In3Ga3PAs5 (space group Pmm2) by r2SCAN+SOC → energy of formation -0.40 eV per atom